crystal  symmetry  method  result
SrAg$_2$GaF$_8$  P2/m  hybrid DFT (HSE06)  maximum magnitude of the atomic-sphere moment μ(Ag) 0.33 μB; maximum magnitude of the atomic-sphere moment μ(F) 0.12 μB
Ba$_7$Cu$_3$H$_{17}$  P31c  DFT (r2SCAN)  energy separation between the two highest valence bands 0.00 eV
LaCoAs$_2$  P4/nmm  DFT (r2SCAN)  mean atoms-in-molecules (AIM) charge on La 1.54 e; mean atoms-in-molecules (AIM) charge on Co 0.06 e; mean atoms-in-molecules (AIM) charge on As -0.80 e
Mg$_5$Ga$_3$  I4/mcm  DFT (r2SCAN)  reflectivity for light of wavelength 450 nm 75 %; reflectivity for light of wavelength 550 nm 75 %; reflectivity for light of wavelength 633 nm 79 %; reflectivity for light of wavelength 650 nm 80 %
CrPd$_3$H  Pm$\bar{3}$m  DFT (r2SCAN)  enthalpy of formation -0.15 eV atom⁻¹
Ti3RhP2  P-4m2  DFT (r2SCAN)  interband ε$_2$ at 3 eV 11; interband ε$_2$ at 5 eV 8.9
NdPaO$_4$  R$\bar{3}$m  DFT (r2SCAN)  average electron effective mass 3.20 m_0
CuAuAl  C2/m  DFT (r2SCAN)  density of states at the Fermi energy 0.27 per eV per atom
Ag$_3$Au$_{12}$Zn  P4/mmm  DFT (r2SCAN)  reflectivity for light of wavelength 450 nm 41 %; reflectivity for light of wavelength 550 nm 76 %; reflectivity for light of wavelength 633 nm 90 %; reflectivity for light of wavelength 650 nm 91 %
GdGePO  R$\bar{3}$m  r2SCAN+rVV10  valence-band hole effective mass within the ab plane 1.2 m_0; hole effective mass along the c axis 0.55 m_0
Rb$_4$LiCe$_3$Se$_8$  R$\bar{3}$m  r2SCAN+rVV10  magnetic polarization J 0.023 T; electron spin polarisation at ε$_F$ 100 %
Ba$_3$Pd$_3$Zn  C2/m  DFT (r2SCAN)  Fermi-level DOS projected onto Ba 5d orbitals (per eV per Ba atom) 0.41; Fermi-level DOS projected onto Pd 4d orbitals (per eV per Pd atom) 0.080; Fermi-level DOS projected onto Zn 3d orbitals (per eV per Zn atom) 0.004